First-principles data

Fe3Pt4Al (P4/mmm), (100) surface | r2SCAN | surface energy 2.1 J/m2
pyrochlore Y2Hf2O7 (Fd-3m), (331) surface | r2SCAN | surface energy 1.3 J/m2